DFT results

With HSE06, we obtain for tetragonal RaCo₂N₂ in I4/mcm a theoretical band gap of 1.32 eV. With HSE06, we obtain for monoclinic C₄H₁₀N₄S₂ in P2₁/c a theoretical band gap of 5.71 eV. Calculations on cubic LiYNiGe in F4̄3m with HSE06 yield a theoretical band gap of 0.76 eV. Calculations on monoclinic TaV₂Mo₈ in C2/m with r2SCAN yield a theoretical band gap of 0.00 eV.